Computed values

crystal  symmetry  case  method  result
KNaCdSnS4  I-4  -  HSEsol  theoretical largest gap near E_F 3.010 eV; theoretical HOMO-LUMO energy gap ΔE_HL 3.010 eV
FePt2(10-10) surface  P-62m  d_slab = 6.4 Å  GGA-PBEsol  density of states within about 0.2 eV of the Fermi energy 0.895 states/eV per atom; spin polarization near the Fermi level -47.56 %; largest on-site spin moment 3.203 μ_B
LiBaP  P63/mmc  (11-20) surface, 11.2 Å film  GGA-PBEsol  electron affinity 2.33 eV
ScGa3Al3N7  Cm  -  HSE06 hybrid DFT  theoretical largest gap near E_F 4.018 eV; theoretical HOMO-LUMO energy gap ΔE_HL 4.018 eV
TiPt2Zn2(001) surface  C2/m  d_slab = 4.4 Å  BEEF-vdW  work function Φ 4.64 eV
Heusler NbCo2Al  Fm-3m  neutral H interstitial, 32-atom cell  r2SCAN meta-GGA  largest displacement of a host atom 0.112 angstrom
Ni3Cu2Ga  C2/m  -  r2SCAN meta-GGA  density of states within about 0.4 eV of the Fermi energy 0.464 states/eV per atom
BeHgZnS3  Imm2  -  OFR2  theoretical VBM–CBM gap 1.39 eV